| formula | symmetry | functional | volume [Å³ per atom] |
|---|---|---|---|
| SbBSeS3 | P21/c | r²SCAN+rVV10 | 23.8 |